First-principles data

| formula | space group | method | theoretical E$_g$ (with SOC) [eV] |
|---|---|---|---|
| AuInTe2 | P3m1 | HSE | 0.00 |